Simulation summary

## Li3LaAg2Au2 in C2/m
r2SCAN results
electronic density of states near the Fermi level (within about 0.4 eV): 0.389 states/eV per atom

## PtZn3 in C2/m
BEEF-vdW results
electronic density of states near the Fermi level (within about 0.4 eV): 0.289 states/eV per atom